Calculated properties

* Ag4Zn2Ga5 [C2/m], (001) surface, 6.3 Å film: r2SCAN+SOC (remark: doubtful: it includes the strain energy of another functional's geometry) surface energy 0.8 J/m²
* tetragonal intermetallic Nb2MoCo(110) [P4/mmm, tetragonal], thickness t = 6.7 Å: SevenNet-l3i5 (machine-learned potential) surface energy 1.8 J/m²
* tetragonal intermetallic TaPd2(001) [I4/mmm, tetragonal], thickness t = 16.7 Å: LDA (remark: doubtful: it includes the strain energy of another functional's geometry) surface energy 2.5 J/m²
* orthorhombic intermetallic ScNiGa2(010) [Cmcm, orthorhombic], thickness t = 18.9 Å: PBEsol surface energy 1.5 J/m²
* tetragonal intermetallic BaPd2Ag4(100) [I4/mmm, tetragonal], thickness t = 10.5 Å: LDA (remark: doubtful: it includes the strain energy of another functional's geometry) surface energy 1.1 J/m²
* cubic intermetallic NbCr(110) [Pm-3m, cubic], thickness t = 4.3 Å: r2SCAN+rVV10 surface energy 2.5 J/m²
* hexagonal lithium strontium phosphide LiSrP(11-20) [P63/mmc, hexagonal], thickness t = 8.7 Å: HSE06 surface energy 0.9 J/m²
* rhombohedral intermetallic Sc4RhNi2(0001) [R-3m, rhombohedral], thickness t = 14.4 Å: SevenNet-l3i5 (machine-learned potential) surface energy 0.5 J/m²
* tetragonal intermetallic Ti2MoGa2(101) [P4/mbm, tetragonal], thickness t = 12.1 Å: HSE06 (remark: doubtful: it includes the strain energy of another functional's geometry) surface energy 2.2 J/m²
* tetragonal intermetallic Nb8In(110) [I4/mmm, tetragonal], thickness t = 13.9 Å: rMS-RPBEl (remark: doubtful: it includes the strain energy of another functional's geometry) surface energy 2.5 J/m²
* hexagonal intermetallic CoCu3(11-20) [P-6m2, hexagonal], thickness t = 7.5 Å: r2SCAN surface energy 2.0 J/m²
* trigonal intermetallic Au3Ag3In2(11-20) [P3m1, trigonal], thickness t = 7.4 Å: PBEsol surface energy 0.7 J/m²
* rhombohedral tin selenide Sn2Se3(0001) [R-3c, rhombohedral], thickness t = 6.5 Å: TM surface energy 0.1 J/m²
* hexagonal AlPdGd(10-10), thickness t = 18.5 Å: PBEsol surface energy 1.5 J/m²
* Na3ScF6 [P21/c], (001) surface, 8.1 Å film: r2SCAN+D3(BJ) surface energy 0.6 J/m²
* HfTeH2 [R3m], (11-20) surface, 5.3 Å film: MS0 surface energy 0.6 J/m²